We ran PBE+U on Mn2Cr2Ta2O9 (C2/c) and found that its magnetic moment is 1.20 μB/atom.
We ran TPSS on NiCoSi2 (Pmm2, No. 25) and found that its magnetic moment is 0.09 μB/atom.